Calculated properties

orthorhombic Pb2CdS3 (Imm2) by LDA -> hole conductivity effective mass (directional harmonic mean) 0.529 m_e
monoclinic Sc2CuGe2 (C2/m), (010) face, 4.0-Å-thick slab by vdW-DF3-opt1 -> E_vac − EF 4.01 eV
elpasolite Rb2NaTiF6, S-for-F substitution, 1-in-24 replacement by HSE06 -> total spin magnetic moment of the cell 3 Bohr magnetons, highest spin magnetic moment among all atomic sites 0.905 Bohr magnetons
rhombohedral HgZn4STe4 (R3m) by PET-OMat-S (machine-learned potential) -> volume per atom 29.0 Å3/atom
orthorhombic Sr3ZnIn (Cmcm), (001) face, 5.6-Å-thick slab by r2SCAN+D3(BJ)-ATM+SOC -> E_vac − EF 2.75 eV
monoclinic SiSn (Cm), Bi-for-Sn substitution (site 5 of 5), 1-in-15 replacement by PET-OMat-S (machine-learned potential) -> energy of substitution 0.78 eV
trigonal HfZrTaS6 (P3m1), Bi-for-Ta substitution, 1-in-4 replacement by r2SCAN+rVV10 -> a 3.628 Å, cell length c 17.57 Å, mean dopant-site bond length (CN = 6) 2.698 Å, per-atom volume change ΔV/V0 3.550 %
rhombohedral Ag6Al (R-3), neutral Ag-site vacancy, Al-rich limit, 28-atom supercell by rVV10 (remark: doubtful: it includes the strain energy of another functional's geometry) -> E_f 0.49 eV
orthorhombic BaMg5Al2 (Immm), Sr-for-Ba substitution, Sr doping level: 12.5% by SOGGA -> density of states within about 0.4 eV of the Fermi energy 0.433 states/eV per atom
orthorhombic Ag2Au6Sn (Imm2) by SevenNet-l3i5 (machine-learned potential) -> K0 103 GPa
cubic Cs2RbFeF6 (Fm-3m), (110) face, 13.0-Å-thick slab by HSE06 -> E_vac − E_VBM 7.28 eV
GaAlS3, neutral S-site vacancy (next to 2 Al and 1 Ga) in a sheet, supercell of 20 atoms by HSE06 -> calculated widest band gap in the vicinity of the Fermi level 2.563 eV, calculated E_LUMO − E_HOMO 2.563 eV
orthorhombic AgCuIn4 (Fmmm), Pt-for-Cu substitution, 1-in-4 replacement by OFR2 (remark: doubtful: the average over energy may be far from the value at the Fermi level itself, and can even change the other way) -> density of states within about 0.4 eV of the Fermi energy 0.374 states/eV per atom
6R-TaS2, Pb-for-Ta substitution (site 2 of 2), 1-in-8 replacement by PET-MAD-S 1.6 (machine-learned potential) (remark: doubtful: it includes the strain energy of another functional's geometry) -> energy of substitution 4.46 eV
monoclinic CaGa4O7 (C2/c), W-for-Ca substitution, 1-in-4 replacement by OFR2 (remark: doubtful: it includes the strain energy of another functional's geometry) -> energy of substitution 8.08 eV
tetragonal La7Bi2SbN2 (I4/mmm), neutral interstitial O, supercell of 24 atoms by r2SCAN+D4 -> density of states within about 0.4 eV of the Fermi energy 0.633 states/eV per atom